Within transition-state theory on rev-vdW-DF2//r2SCAN+rVV10, (2,4-dimethylpentadienyl)(ethylcyclopentadienyl)ruthenium adsorbed on a full inhibitor layer of butanal (bound by butanal → C4H7O* + ½ H2; 3.8 per nm²), less one molecule per cell, on pristine Ru(0001) (lateral cell area 1.57 nm², under 10 Pa of gas) (remark: not checked against measurements; with estimated vibrations) is found to have a log10(θ) at adsorption-desorption equilibrium for the intact molecule, 250 °C, reactions ignored of -10.0.

Within transition-state theory on HSE06-D3(BJ)//r2SCAN+rVV10, AlCl3 adsorbed on a full inhibitor layer of (dimethylamino)trimethylsilane (bound by SiMe3(NMe2) + H* → SiC3H9* + C2H7N; 0.7 per nm²) on methylated amorphous SiO2 with 2.8 × 10¹⁴ Si-CH3/cm² and 1.4 × 10¹⁴ OH/cm² (SiOCH model) (lateral cell area 1.45 nm², under 10 Pa of gas) (remark: not checked against measurements; one patch of a glass that a learned potential made; the slab may have a lower form; with estimated vibrations) is found to have a log10(θ) at adsorption-desorption equilibrium for the intact molecule, 250 °C, reactions ignored of -2.3.

Within transition-state theory on rev-vdW-DF2//r2SCAN+rVV10, HfCl4 adsorbed on a full inhibitor layer of 1,2-ethanedithiol (bound by ethanedithiol → C2H4* + 2 S* + H2; 2.0 per nm²) on bare W(110) (1.48 nm² cell, gas at 10 Pa) (remark: not checked against measurements; the inhibitors move aside, over an unknown barrier; with estimated vibrations) is found to have a log10(θ) at adsorption-desorption equilibrium for the intact molecule, 250 °C, reactions ignored of -5.9.

MoO2Cl2 adsorbed on a full inhibitor layer of 2,2,6,6-tetramethyl-3,5-heptanedione (enol) (bound by Hthd + NH2* → C11H19O2* + NH3; 1.7 per nm²), less one molecule per cell, on amorphous Si3N4 with 4.3 NH2 and 4.3 NH per nm² (1.16 nm² cell, gas at 10 Pa) was studied in transition-state theory on HSE06-D3(BJ)//r2SCAN+rVV10 (remark: not checked against measurements; one patch of a glass that a learned potential made; the reference layer relaxed to a lower form; the slab has a lower form; with estimated vibrations), where its log10(θ) at adsorption-desorption equilibrium for the intact molecule, 400 °C, reactions ignored equals -3.1.

Mo(CO)6 adsorbed on a full inhibitor layer of isopropanol (bound by iPrOH + OH* → C3H7O* + H2O; 3.6 per nm²) on amorphous Al2O3 with 7.2 OH/nm² (lateral cell area 1.11 nm², under 10 Pa of gas) was studied in transition-state theory on optB88-vdW//r2SCAN+rVV10 (remark: not checked against measurements; one patch of a glass that a learned potential made; the slab has a lower form; with estimated vibrations), where its log10(θ) at adsorption-desorption equilibrium for the intact molecule, 250 °C, reactions ignored equals -7.5.

HfCl4 adsorbed on a full inhibitor layer of 3-hexyne (bound by hexyne → C6H9* + ½ H2; 2.8 per nm²), less one molecule per cell, on bare TiN(100) slab (lateral cell area 1.78 nm², under 10 Pa of gas) was studied in transition-state theory on optB88-vdW//r2SCAN+rVV10 (remark: not checked against measurements; its electronic state is in doubt; with estimated vibrations), where its log10(θ) at adsorption-desorption equilibrium for the intact molecule, 250 °C, reactions ignored equals 0.0.